| Compound | Space group | Functional | Result |
|---|---|---|---|
| Sr3BiO6 | R-3 | DFT-r2SCAN | μ0M 0.067 T; spin polarization of the density of states at the Fermi level -100 % |
| rhombohedral Zn3B7O13F | No. 161 | DFT-r2SCAN | principal EFG component Vzz at the Zn site 7.46 ×10²¹ V/m²; electric field gradient asymmetry η at the zinc nucleus 0.45; size of the Zn NMR quadrupolar coupling CQ 22.0 MHz; highest zero-field quadrupole resonance frequency of the Zn nuclei 6.36 MHz; principal EFG component Vzz at the F site -6.77 ×10²¹ V/m²; electric field gradient asymmetry η at the fluorine nucleus 0.00 |
| Y2ZnSi2 | P4/mbm | DFT-r2SCAN | Drude plasma energy ħΩ_p 2.72 eV; RMS Fermi velocity 4.55 ×10⁵ m/s; electrical resistivity times electron MFP 34.0 ×10⁻¹⁶ Ω m²; lowest plasma frequency ωp 2.38 eV; largest intraband plasma frequency 2.88 eV; ρλ product along the best axis 33.9 ×10⁻¹⁶ Ω m² |
| Sr4Ir | I41/amd | DFT-r2SCAN | occupation n_5d per Ir atom 8.9; barycentre of the filled part of the Ir 5d band referenced to the Fermi energy -1.81 eV |
| tetragonal K2TeBr4 | No. 139 | r2SCAN+rVV10 | ⟨V_Bader⟩(K) 21.7 Å³; ⟨V_Bader⟩(Te) 37.7 Å³; ⟨V_Bader⟩(Br) 39.5 Å³ |
| NbSnSb | Fddd | DFT-r2SCAN | Fermi-level density of states 0.37 per eV per atom |
| YPtCuIn | F-43m | DFT-r2SCAN | Fermi-level density of states 0.48 per eV per atom |
| triclinic C35H24N2O14Rh2 | No. 2 | r2SCAN+rVV10 | effective electron mass in the a direction 0.85 m₀; electron effective mass me* at 24° to [1−1−1] 36 m₀ |